First-principles data

RbTi2Br9 (space group P2/c), Ga on Ti's site by r²SCAN+rVV10 with HSE06 band edges -> emission linewidth at 300 K for electron capture by the 0 charge state 0.51 eV